Simulation summary

tetragonal intermetallic LaSc₂Ga₃ (P4/mmm) by PET-OMAD-S (machine-learned potential) → lowest zone-center optical phonon frequency (negative if imaginary) 79.76 cm-1
TiCu5 (Cmmm) by DFT-PBEsol → lowest zone-center optical phonon frequency (negative if imaginary) 144.9 cm-1